Crystal	Space group	System	Functional	Remark	Result
LaLiSn2	#63	r2SCAN cell and atomic positions, with b > a > c	LAK	-	Sharvin conductance per unit area through the (111) plane 0.255 ×10¹⁵ S/m²
Si (silicon)	-	complex formed by a F interstitial defect and a substitutional Pt impurity, charge 0, spin 1/2, about Cs symmetry, nucleus: Si with 3 Si at 2.34 to 2.36 Å and 1 Pt at 2.35 Å, 2.35 Å from the atom with the most spin, mean of 2 alike	r²SCAN on HSE06 geometries	sensitive to the k-mesh; rough, as it's sensitive to the k-mesh; the isotropic part lacks core polarization	isotropic hyperfine interaction with the ²⁹Si nucleus -87.0 MHz; axial spin-dipolar term b of the ²⁹Si A-tensor (A∥ = a_iso + 2b) -16.7 MHz
methylated amorphous SiO2 with 2.8 Si-CH3/nm² and 1.4 OH/nm² (model of SiOCH)	-	reaction Ru(tmm)(CO)3 → Ru(tmm)(CO)2* + CO (Ru(tmm)(CO)3 = tricarbonyl(trimethylenemethane)ruthenium) at a full inhibitor layer of tris(dimethylamino)(methyl)silane (bound by SiMe(NMe2)3 + H* → SiC5H15N2* + C2H7N; 0.7 per nm²), surface cell area 1.45 nm²	ωB97M-V//r²SCAN+rVV10	not checked against measurements; one patch of a glass that a learned potential made; the slab may have a lower form	apparent barrier (transition state vs. separated reactants) 1.15 eV; activation energy from the adsorbed state 1.74 eV; E_TS(inhibited) − E_TS(uninhibited), each at its best site 0.03 eV; reaction energy to the adsorbed products, relative to the separated reactants 0.84 eV; reaction energy between isolated reactants and isolated products 1.09 eV
a-InGaZnO4 at a low density of 5.24 g/cm³	-	O atom (bonded to 2 In and 1 Zn; 2.56 Å from the defect) at an O vacancy holding one H (charge +1; as H on metal; the missing O was bonded to 1 In, 1 Ga and 1 Zn; nearest metals Ga at 1.6 Å, Zn at 2.1 Å, In at 2.5 Å, Zn at 3.0 Å and In at 3.6 Å)	r2SCAN meta-GGA	such values missed their lab check; a learned potential made the glass	NQCC C_Q for ¹⁷O -5.32 MHz; η_Q 0.83
elementary step SiH3Cl* + * → SiH2Cl* + H* on W(110)	-	-	r²SCAN+rVV10//rev-vdW-DF2	not checked against measurements	energy of reaction with all species adsorbed separately -0.43 eV
amorphous Al2O3 with 7.2 OH per nm²	-	reaction O-H* + MoOF4 → O-MoOF3* + HF at a full inhibitor layer of bis(dimethylamino)dimethylsilane (bound by SiMe2(NMe2)2 + H* → SiC4H12N* + C2H7N; 1.8 per nm²), 1.11 nm² cell	r²SCAN+rVV10	not checked against measurements; a higher saddle may lie on the way; one patch of a glass that a learned potential made; the slab has a lower form	apparent barrier (transition state vs. separated reactants) -0.96 eV; activation energy from the adsorbed state 0.47 eV; E_TS(inhibited) − E_TS(uninhibited), each at its best site 0.36 eV
amorphous In-Ga-Zn-O (In:Ga:Zn = 10:1:1)	-	O atom (bonded to 3 In and 1 Ga; 2.79 Å from the defect) at an O vacancy holding one H (charge -1; as H on metal; the missing O was bonded to 2 In and 1 Ga; nearest metals Ga at 2.0 Å, In at 2.7 Å, In at 3.0 Å, In at 3.1 Å and In at 3.4 Å)	HSE06 on r²SCAN geometries	such values missed their lab check; a learned potential made the glass; it may ionize in a larger cell; metals trap two of the electrons, and in HSE06 such forms are almost never as stable as charge +1; includes a lasting rearrangement of the glass	NQCC C_Q for ¹⁷O -2.02 MHz
an extra Cu atom in hydrogenated amorphous silicon carbonitride (SiCN:H) with 21% H	-	mean over cells' lowest sites	DD-PBE0 on r²SCAN geometries	not checked against measurements; the glass is a bond-switching model; the guest binds to a flaw of the glass in some cells; an electronic state is unsure	(+/2+) thermodynamic transition level above the valence band edge 0.08 eV
substrate-free Hf0.5Zr0.5O2 film with a thickness of 4 cation layers, cut parallel to the (001) plane of the polar Pca21 crystal	-	alternating hafnium and zirconium planes, polar c axis, 2 H2O taken up for every 26 Å² of each face, faces designated by the polarization as cut	r²SCAN+rVV10	not checked against measurements; the film left that phase as it relaxed, and what it became depends on the search	average Bader charge per cation in cation layer 1 from the P+ surface 2.69 e; average Bader charge per cation in cation layer 2 from the P+ surface 2.67 e; average Bader charge per cation in cation layer 3 from the P+ surface 2.67 e; average Bader charge per cation in cation layer 4 from the P+ surface 2.69 e
CH3C(O)NCH2 on Ru(0001)	-	-	rev-vdW-DF2	-	minimum bond length from adsorbed-species carbon to surface ruthenium 2.15 Å; minimum bond length from adsorbed-species nitrogen to surface ruthenium 2.16 Å; minimum bond length from adsorbed-species oxygen to surface ruthenium 2.15 Å; maximum C-N bond length within the adsorbate 1.46 Å; r(C–C) within the adsorbate 1.49 Å; length of the C–O bond in the adsorbed state 1.26 Å
anatase (titanium dioxide)	-	Cl interstitial defect, in the lowest-energy configuration along its migration path	DFT (PBEsol)	a rival form or path lies close; not checked against measurements	min eig(P_ij), elastic dipole tensor, q = -1, E_F − E_VBM = 0 (positive for expansion) 8.6 eV; intermediate principal double-force moment of the defect (elastic dipole, positive = expansive), charge -1, Fermi level at the top of the valence band 18.1 eV; elastic dipole tensor, max. principal value (q = -1, E_F at VBM, > 0 for expansion) 20.7 eV
clean (110) facet of Mo	-	HfCl4 adsorbed on a full inhibitor layer of bis(dimethylamino)dimethylsilane (bound by SiMe2(NMe2)2 → SiC6H17N2* + ½ H2; 2.0 per nm²), surface cell area 1.54 nm²	transition-state theory on optB88-vdW//r²SCAN+rVV10	not checked against measurements; it binds more strongly between the inhibitors; rates may be too high at low temperature; with estimated vibrations	Arrhenius activation energy E_a,des for desorption of the intact molecule, T = 250 °C 0.53 eV; lg(k_des/s⁻¹), molecular desorption, T = 150 °C 10.2; lg(k_des/s⁻¹), molecular desorption, T = 250 °C 11.4; lg(k_des/s⁻¹), molecular desorption, T = 350 °C 12.2